DFT results

Within rev-vdW-DF2, the reaction Ru(C2H5)Cp(CO)2* → Ru(C2H4)Cp(CO)2* + H* on Ru(0001) precovered with 3.8 NH per nm² (1.59 nm² cell) is found to have a C-H distance in the transition state (breaking bond) of 1.57 Å, a magnitude of the transition state's imaginary frequency (rigid slab) of 980 cm-1, a net Bader charge on the adsorbate in the transition state of -1.07 e and a zero-point correction to the forward barrier of -0.19 eV.
Within rev-vdW-DF2, cyclo[C(CHC)CCCHCHCH]* + O* → cyclo[C(CC)CCCHCHCH]* + OH* on Mo(321) is found to have a C-H distance in the transition state (breaking bond) of 1.58 Å, a H-O distance in the transition state (forming bond) of 1.25 Å, a magnitude of the transition state's imaginary frequency (rigid slab) of 1638 cm-1, a net Bader charge on the adsorbate in the transition state of -3.23 e and a zero-point correction to the forward barrier of -0.13 eV.
CH3* → CH2* + H* on CH3-precovered Rh(111) (6.0 CH3/nm²) (1.01 nm² cell) was studied in rev-vdW-DF2 (remark: the search may have missed a lower arrangement of the layer), where its C-H distance in the transition state (breaking bond) equals 1.67 Å, its magnitude of the transition state's imaginary frequency (rigid slab) equals 670 cm-1, its net Bader charge on the adsorbate in the transition state equals -0.19 e and its zero-point correction to the forward barrier equals -0.08 eV.
the dissociation of adsorbed CH3CH2CH3 into adsorbed CH3CH2CH2 and H on Ir(111) was studied in rev-vdW-DF2, where its C-H distance in the transition state (breaking bond) equals 1.54 Å, its magnitude of the transition state's imaginary frequency (rigid slab) equals 860 cm-1, its net Bader charge on the adsorbate in the transition state equals 0.09 e and its zero-point correction to the forward barrier equals -0.12 eV.